Calculated properties

When the (110) surface of Ag2HgGeS2Te2 (Fmm2) (12.0 Å film) is calculated with PBEsol, the electron affinity is 4.33 eV.
When the (100) surface of PdZrAs2 (P4/nmm) (3.9 Å film) is calculated with HSE06, the work function is 4.38 eV.